[SevenNet-l3i5 (machine-learned potential)] Ag2InGaO4 in P2/c, 2 + 2 superlattice: volume = 13.9 Å³/atom
[r²SCAN+rVV10] PtNiGe4 in P21212, 2 + 2 superlattice: formation energy = -0.21 eV/atom
[PET-MAD-S 1.6 (machine-learned potential)] Ru2V5Ta5 in Pmma, 2 + 2 superlattice: bulk modulus = 180 GPa
[DFT-r2SCAN] Cu3FeS4 in P-43m: elastic constant C44 = 20.26 GPa, highest zone-centre vibration of the computed cell = 353.7 cm⁻¹, largest spin moment on one atom = 2.940 μB, orbital moment of the most magnetic element = 0.011 μB, Poisson's ratio (Hill average) = 0.275, longitudinal speed of sound in a polycrystal = 4.256 km/s
[DFT-PBEsol] Mn2Co4SiGe in P4/nmm, 2 + 2 superlattice: shear modulus (Hill average) = 112.1 GPa, Young's modulus (Hill average) = 290.3 GPa, Poisson's ratio (Hill average) = 0.294, longitudinal speed of sound in a polycrystal = 6.766 km/s, transverse speed of sound in a polycrystal = 3.652 km/s, elastic Debye temperature = 545.4 K
[TPSS] Ga2Te3 in I41md: onset of strong absorption (10 per μm) = 2.261 eV, reflectance at 589 nm = 30.89 %, refractive index at 589 nm = 3.475, extinction coefficient at 589 nm = 0.296, refractive index at 193 nm = 1.367, extinction coefficient at 193 nm = 2.111
[DFT-r2SCAN] La2Rh4Si4ON in P4/mmm, 1 + 1 superlattice: formation energy = -1.43 eV/atom
[DFT-PBEsol] CdNb2Zr in P42/mmc: elastic constant C33 = 236.0 GPa, elastic constant C44 = 13.21 GPa, highest zone-centre vibration of the computed cell = 236.3 cm⁻¹, Poisson's ratio (Hill average) = 0.383
[rSCAN] Mn4ZrLa in F-43m, 1 + 1 superlattice: density of states within about 0.4 eV of the Fermi level = 1.057 states/eV per atom, spin polarisation near the Fermi level = -33.68 %, largest spin moment on one atom = 3.587 μB
[PET-MAD-S 1.6 (machine-learned potential)] Ga2Zn2Y in P4/nmm: volume = 17.9 Å³/atom
[r²SCAN+rVV10] LuYH2ClI3 in P3m1, 2 + 2 superlattice: calculated band gap = 3.33 eV
[Stillinger-Weber (force field)] ordered Hg0.5Cd0.5S0.5Se0.5 in R3m: shear modulus (Hill average) = 27.84 GPa, Young's modulus (Hill average) = 72.07 GPa, elastic constant C11 = 98.89 GPa, elastic constant C12 = 39.46 GPa, elastic constant C13 = 36.63 GPa, elastic constant C33 = 102.0 GPa